Simulation summary

crystal	case	method	remark	ΔBE(In 3d) relative to the In mean in the defect-free film (max of 32 In sites) [eV]	1σ spread of the In 3d core-level binding-energy shift over 32 sites where that atom is In [eV]	average In 3d binding energy shift of the 15 In atoms coordinated by 3 O, with respect to the In average in the defect-free film [eV]	average In 3d binding energy shift of the 15 In atoms coordinated by 4 O, with respect to the In average in the defect-free film [eV]
amorphous InGaZnO4 of low density (4.75 g/cm³)	metal with a share of the trapped electrons at an O vacancy (charge 0)	r²SCAN ΔSCF	not checked against measurements; a learned potential made the glass; some sites aren't minima in HSE06; some sites include a lasting rearrangement of the glass	0.32	0.34	-0.17	-0.30